Calculated properties

With HSE06 ΔSCF on r²SCAN geometries, we obtain for an O atom (neighbours Zn at 1.88 Å (which has 4 O), Zn at 1.89 Å (3 O), In at 2.18 Å (6 O); 2.64 Å from the defect) at interstitial H (charge -1; as H on metal; nearest metals Ga at 1.6 Å, Zn at 1.8 Å, Zn at 2.9 Å, Zn at 3.2 Å and Zn at 3.3 Å) in glassy InGaZnO4 (remark: not checked against measurements; a learned potential made the glass; the structure isn't a minimum in HSE06; usually not the lowest form at this charge; without the cell's charged background, about 0.2 eV higher per unit of positive charge) a core-electron binding energy shift ΔCEBE of O 1s from the O mean in the defect-free film of -0.87 eV.
Calculations on an O atom (in C9H23HfN2O; bonded to C and Hf; accepting an H bond from O) of the adsorbed product of the step O-Hf(NEtMe)3* + iPrOH → O-Hf(NEtMe)2(OiPr)* + HNEtMe (earlier: Hf(NEtMe)4 binds at O-H and loses NEtMe as HNEtMe) on SiO2(101) (α-cristobalite, single SiOH: 4.9 nm⁻²) (coverage 0.61 × 10¹⁴ cm⁻²) with r²SCAN ΔSCF on r²SCAN+rVV10 geometries (remark: not checked against measurements; the product may have lower forms) yield a core-level O 1s binding-energy shift (relative to O bonded to H and C in gaseous iPrOH) of -1.99 eV, an initial-state part of the O 1s shift (relative to O bonded to H and C in gaseous iPrOH) of 0.14 eV and a final-state (screening) part of the O 1s shift (relative to O bonded to H and C in gaseous iPrOH) of -2.13 eV.